Compound, Space group, System, Functional, dNN(Ti–Te) at q = +1 [Å], "Distance of the Ti atom from the lattice site, charge +1 [Å]", dNN(Ti–Te) at q = 0 [Å], "Distance of the Ti atom from the lattice site, charge 0 [Å]"
α-diarsenic tritelluride, C2/m, "Ti_As center, 4i lattice site, nearest-neighbour shell of 6 Te atoms, mean separation 2.87 Å", r²SCAN+rVV10, 2.64, 0.11, 2.75, 0.12